Calculated properties

[r²SCAN+rVV10] amorphous SiO2 with 4.1 F per nm², ligand transfer F* + AlCl(CH3)2 → CH3* + AlFCl(CH3), which hands CH3 to a top Si atom (originally bonded to 3 O and 1 F), 1.45 nm² cell (remark: this method missed its lab check on barriers; a higher saddle may lie on the way; one patch of a glass that a learned potential made): energy barrier from the adsorbed state = 1.25 eV, transition-state energy relative to the separated reactants = 0.45 eV, barrier for the reverse step, starting from the adsorbed products = 1.79 eV, overall barrier including desorption (largest rise from any state to a later one) = 1.25 eV